First-principles data

crystal & symmetry & method & result \\
\hline
Co3Pt12Cu & P4/mmm, no. 123 & r2SCAN + SOC & MAE/V 0.28 MJ/m³; magnetic anisotropy energy (MAE) 0.13 meV per magnetic atom; magnetic polarization J (spin only) 0.48 T \\
KTl2TaSe4 & I-42m, no. 121 & r2SCAN+rVV10 & mean Bader basin volume V_Bader of K 21.5 Å^3; mean Bader basin volume V_Bader of Tl 31.3 Å^3; mean Bader basin volume V_Bader of Ta 16.0 Å^3; mean Bader basin volume V_Bader of Se 36.4 Å^3 \\